DFT results

MVS gives Al1 C3 Ti4 (space group P63/mmc, no. 194) a density of states within about 0.4 eV of the Fermi energy of 0.251 states/eV per atom.
HSE06 predicts that a Sn substitutional on Zn (Sn_{Zn}) in Au2 Mg4 Zn1 (space group R-3m, no. 166) (substituted fraction x = 1/7) has a density of states within about 0.4 eV of the Fermi energy of 0.267 states/eV per atom.